DFT results

When interstitial hydrogen near the interface of a HfO2 layer on Ga-terminated GaAs(001) (0.7 Å into the amorphous HfO2 from interface 2, the lower cation-terminated (001) face of GaAs against HfO2, bonded to 1 O at charge +1, bonded to 1 O at charge -1) is calculated with HSE06 (remark: one site in one model; the H stays a proton, with its electrons on the stack's own atoms; this method missed its lab check), the Fermi-contact term A_iso for Ga-69, atom of highest spin density, q = 0 is 2575.7 MHz.
When V_N near the interfaces of Si3N4 on polar-terminated Al0.25Ga0.75N (1.5 Å on the a-Si3N4 side of interface 1, Al0.25Ga0.75N(0001) metal face, at a site bonded to 1 Ga + 2 Si) is calculated with HSE06 (remark: one site in one model; the defect moves or rebonds away from this site; this method missed its lab check), the Fermi-contact term A_iso for Ga-69, atom of highest spin density, q = 0 is 1790.3 MHz.
When C on O's site with added H near the interface of amorphous HfO2 on amorphous In3GaZn2O8 (0.5 Å into the amorphous In3GaZn2O8 from interface 1) is calculated with HSE06 (remark: one site in one model; the passivant doesn't stay bonded at the defect; this method missed its lab check), the Fermi-contact term A_iso for Ga-69, atom of highest spin density, q = +4 is 1878.8 MHz.
We ran HSE06 on a near-interface V_Ga at SiO2/GaN(1-100) (4.3-Å depth into GaN relative to interface 2, bonded to 4 N atoms) (remark: one site in one model; the defect moves or rebonds away from this site; this method missed its lab check) and found that its Fermi-contact term A_iso for Ga-69, atom of highest spin density, q = +2 is 384.8 MHz.